First-principles data

Crystal, System, Functional, Remark, Initial-state ΔBE(O 1s) vs. the O mean in the defect-free film [eV], Change in the atom's initial-state O 1s binding energy on introducing the defect [eV]
amorphous In-Ga oxide (In:Ga = 2:1), "O atom (bonded to 3 In and 1 Ga; 3.25 Å from the defect) at interstitial H (charge -1; as a hydroxyl; nearest metals In at 2.6 Å, In at 2.8 Å, In at 2.8 Å, In at 2.8 Å and Ga at 2.8 Å)", r2SCAN, "not checked against measurements; a learned potential made the glass; metals trap two of the electrons, and in HSE06 such forms are almost never as stable as charge +1; includes a lasting rearrangement of the glass; without the cell's charged background, about 0.2 eV higher per unit of positive charge; with the core hole its sign may differ", 0.08, -0.09
amorphous In-Zn-O with In:Zn = 1:5, "O atom (bonded to 2 In and 2 Zn; 3.35 Å from the defect) at an O vacancy (charge 0; the missing O was bonded to 2 In and 2 Zn; nearest metals In at 1.2 Å, Zn at 2.0 Å, In at 2.5 Å, Zn at 2.7 Å and Zn at 3.6 Å)", r2SCAN, not checked against measurements; a learned potential made the glass; with the core hole its sign may differ, 0.31, 0.15
amorphous Ga-Zn-O with Ga:Zn = 2:1, "O atom (neighbours Ga at 1.85 Å (which has 4 O), Ga at 1.87 Å (5 O), Zn at 1.98 Å (4 O); 3.85 Å from the defect) at interstitial H (charge -1; as H on metal; nearest metals Ga at 1.6 Å, Ga at 2.0 Å, Ga at 2.5 Å, Ga at 3.1 Å and Zn at 3.4 Å)", r2SCAN, "not checked against measurements; a learned potential made the glass; usually not the lowest form at this charge; without the cell's charged background, about 0.2 eV higher per unit of positive charge; with the core hole its sign may differ", -0.33, -0.54
amorphous In-Ga-O with In:Ga = 1:2, "O atom (bonded to 2 In and 2 Ga; 3.88 Å from the defect) at interstitial H (charge -1; as a hydroxyl; nearest metals Ga at 2.5 Å, In at 2.7 Å, Ga at 3.1 Å, In at 3.2 Å and Ga at 3.2 Å)", r2SCAN, "not checked against measurements; a learned potential made the glass; the structure isn't a minimum in HSE06; metals trap two of the electrons, and in HSE06 such forms are almost never as stable as charge +1; includes a lasting rearrangement of the glass; without the cell's charged background, about 0.2 eV higher per unit of positive charge; with the core hole its sign may differ", -0.46, -0.61
amorphous In-Ga-Zn oxide (In:Ga:Zn = 2:3:1), "O atom (bonded to 1 In, 1 Ga and 1 Zn; 3.26 Å from the defect) at interstitial H (charge +1; as a hydroxyl; nearest metals Ga at 2.5 Å, In at 2.7 Å, In at 2.9 Å, Zn at 3.1 Å and Ga at 3.1 Å)", r2SCAN, "not checked against measurements; a learned potential made the glass; without the cell's charged background, about 0.2 eV higher per unit of positive charge; with the core hole its sign may differ", -0.18, 0.23
amorphous In-Ga-Zn oxide (In:Ga:Zn = 2:1:3), "O atom (bonded to 1 In and 3 Zn; 2.61 Å from the defect) at an O vacancy holding one H (charge -1; as H on metal; the missing O was bonded to 1 In and 2 Zn; nearest metals Zn at 1.2 Å, In at 1.8 Å, Zn at 2.0 Å, Zn at 3.2 Å and Zn at 3.3 Å)", r2SCAN, "not checked against measurements; a learned potential made the glass; it may ionize in a larger cell; metals trap two of the electrons, and in HSE06 such forms are almost never as stable as charge +1; without the cell's charged background, about 0.2 eV higher per unit of positive charge; with the core hole its sign may differ", -0.62, -0.17
amorphous In-Ga-Zn-O (In:Ga:Zn = 2:1:2), "O atom (bonded to 1 In, 1 Ga and 1 Zn; 3.73 Å from the defect) at an O vacancy holding one H (charge +1; as H on metal; the missing O was bonded to 1 Ga and 3 Zn; nearest metals Zn at 2.0 Å, Zn at 2.2 Å, Ga at 2.3 Å, Zn at 2.7 Å and Zn at 3.3 Å)", r2SCAN, "not checked against measurements; a learned potential made the glass; without the cell's charged background, about 0.2 eV higher per unit of positive charge; with the core hole its sign may differ", -0.27, -0.01
amorphous In-Ga oxide (In:Ga = 3:1), "O atom (bonded to 3 In; 2.55 Å from the defect) at an O vacancy with one H 2.3 Å away (charge -1; as H on metal; the missing O was bonded to 4 In; the metals nearest to the vacant site are Ga at 1.6 Å, In at 2.2 Å, In at 2.3 Å, In at 2.6 Å and In at 3.7 Å)", r2SCAN, "not checked against measurements; a learned potential made the glass; it may ionize in a larger cell; metals trap two of the electrons, and in HSE06 such forms are almost never as stable as charge +1; without the cell's charged background, about 0.2 eV higher per unit of positive charge; with the core hole its sign may differ", -0.70, -0.22
amorphous Ga-Zn-O with Ga:Zn = 1:2, "O atom (bonded to 1 Ga and 2 Zn; 3.50 Å from the defect) at an O vacancy holding one H (charge -1; as H on metal; the missing O was bonded to 1 Ga and 3 Zn; nearest metals Zn at 1.7 Å, Ga at 1.9 Å, Zn at 1.9 Å, Zn at 2.0 Å and Zn at 3.5 Å)", r2SCAN, "not checked against measurements; a learned potential made the glass; it may ionize in a larger cell; metals trap two of the electrons, and in HSE06 such forms are almost never as stable as charge +1; without the cell's charged background, about 0.2 eV higher per unit of positive charge; with the core hole its sign may differ", -0.43, -0.03
amorphous In-Ga-Zn oxide (In:Ga:Zn = 1:1:2), "O atom (bonded to 1 In, 1 Ga and 1 Zn; 3.49 Å from the defect) at interstitial H (charge -1; as a hydroxyl; nearest metals Zn at 2.5 Å, Zn at 2.6 Å, Ga at 2.7 Å, In at 2.9 Å and Zn at 3.0 Å)", r2SCAN, "not checked against measurements; a learned potential made the glass; metals trap two of the electrons, and in HSE06 such forms are almost never as stable as charge +1; includes a lasting rearrangement of the glass; without the cell's charged background, about 0.2 eV higher per unit of positive charge; with the core hole its sign may differ", 0.34, 0.14
amorphous In-Zn-O with In:Zn = 1:2, "O atom (bonded to 2 In and 2 Zn; 3.31 Å from the defect) at an O vacancy (charge +2; the missing O was bonded to 3 Zn; nearest metals Zn at 2.1 Å, Zn at 2.2 Å, Zn at 2.8 Å, Zn at 2.8 Å and Zn at 3.2 Å)", r2SCAN, "not checked against measurements; a learned potential made the glass; without the cell's charged background, about 0.2 eV higher per unit of positive charge; with the core hole its sign may differ", 0.59, 0.28
amorphous In-Ga-O with In:Ga = 1:5, "O atom (bonded to 1 In and 2 Ga; 3.96 Å from the defect) at an O vacancy with one H 4.1 Å away (charge +1; as H on metal; the missing O was bonded to 3 Ga; the metals nearest to the vacant site are Ga at 2.2 Å, Ga at 2.6 Å, Ga at 2.9 Å, Ga at 3.1 Å and Ga at 3.1 Å)", r2SCAN, "not checked against measurements; a learned potential made the glass; without the cell's charged background, about 0.2 eV higher per unit of positive charge; with the core hole its sign may differ", -0.40, -0.01
amorphous In-Ga-Zn oxide (In:Ga:Zn = 1:4:1), "O atom (bonded to 1 In, 1 Ga and 1 Zn; 3.28 Å from the defect) at an O vacancy holding one H (charge -1; as H on metal; the missing O was bonded to 1 In, 1 Ga and 1 Zn; nearest metals Ga at 1.5 Å, In at 1.8 Å, Zn at 2.3 Å, In at 3.4 Å and Ga at 3.6 Å)", r2SCAN, "not checked against measurements; a learned potential made the glass; metals trap two of the electrons, and in HSE06 such forms are almost never as stable as charge +1; without the cell's charged background, about 0.2 eV higher per unit of positive charge; with the core hole its sign may differ", -0.48, 0.02
amorphous In-Ga-O with In:Ga = 1:1, "O atom (bonded to 3 In; 3.82 Å from the defect) at an O vacancy (charge +2; the missing O was bonded to 3 In and 1 Ga; nearest metals In at 2.4 Å, In at 2.4 Å, Ga at 2.5 Å, In at 2.6 Å and Ga at 3.1 Å)", r2SCAN, "not checked against measurements; a learned potential made the glass; includes a lasting rearrangement of the glass; without the cell's charged background, about 0.2 eV higher per unit of positive charge; with the core hole its sign may differ", 0.10, 0.04
amorphous In-Ga-Zn-O (In:Ga:Zn = 1:3:2), "O atom (bonded to 2 Ga and 1 Zn; 2.62 Å from the defect) at an O vacancy with one H 3.9 Å away (charge -1; as H on metal; the missing O was bonded to 2 Ga and 1 Zn; the metals nearest to the vacant site are Zn at 1.2 Å, Ga at 1.8 Å, Ga at 2.2 Å, Zn at 3.1 Å and Zn at 3.6 Å)", r2SCAN, "not checked against measurements; a learned potential made the glass; metals trap two of the electrons, and in HSE06 such forms are almost never as stable as charge +1; includes a lasting rearrangement of the glass; without the cell's charged background, about 0.2 eV higher per unit of positive charge; with the core hole its sign may differ", -0.06, 0.17
amorphous In-Ga-Zn-O (In:Ga:Zn = 10:1:1), "O atom (bonded to 4 In; 3.43 Å from the defect) at an O vacancy (charge +2; the missing O was bonded to 3 In; nearest metals In at 1.8 Å, In at 2.4 Å, In at 2.5 Å, In at 3.2 Å and In at 3.3 Å)", r2SCAN, "not checked against measurements; a learned potential made the glass; without the cell's charged background, about 0.2 eV higher per unit of positive charge; with the core hole its sign may differ", 0.53, -0.12